## MoTe2 (molybdenum(IV) telluride), atomically thin sheet, +3% equibiaxial in-plane strain
PET-MAD-S 1.6 (machine-learned potential) results
E_strained − E_unstrained: 19.46 meV per atom
average in-plane stress (tensile positive): 2.632 N/m